Sr3MgNb2O9 in P-3m1
functional: r²SCAN
remark: without LO-TO splitting
highest Γ-point phonon frequency: 854 cm^-1